{"compound": "ordered Cd0.25Zn0.75S", "space_group": "P-43m", "system": "Zn vacancy, Δμ at the growth limit of lowest defect ΔH_f", "method": "r²SCAN with HSE06 band edges", "formation energy with Fermi level at valence band top (charge +4) [eV]": 1.70, "formation energy with Fermi level at valence band top (charge +3) [eV]": 1.48, "formation energy with Fermi level at valence band top (charge +2) [eV]": 1.46, "formation energy with Fermi level at valence band top (charge +1) [eV]": 2.25, "formation energy with Fermi level at valence band top (charge 0) [eV]": 2.63, "formation energy with Fermi level at valence band top (charge -1) [eV]": 3.23}
{"compound": "B3 magnesium selenide", "system": "native Se interstitial, Δμ at the growth limit of lowest defect ΔH_f", "method": "r²SCAN+rVV10 with HSE06 band edges", "formation energy with Fermi level in mid gap [eV]": 1.54}
{"compound": "barium magnesium carbonate", "space_group": "R-3", "system": "substitutional K impurity at the Ba site", "method": "r²SCAN with HSE06 band edges", "remark": "further charges may be stable", "zero phonon line (electron capture at charge 0) [eV]": 4.83, "relaxation energy (electron capture at charge 0) [eV]": 1.19, "mean phonon energy (electron capture at charge 0) [meV]": 81, "classical barrier to nonradiative capture (electron capture at charge 0) [eV]": 2.80, "emission peak if radiative (electron capture at charge 0) [eV]": 3.65, "emission width at 300 K (electron capture at charge 0) [eV]": 0.76}
{"compound": "lanthanum(III) molybdate(110)", "space_group": "C2/c", "system": "O-terminated, with a half layer of O, MoO, a half layer of O and O beneath", "method": "r²SCAN", "outer atoms move out from slab middle (O) [Å]": 0.07}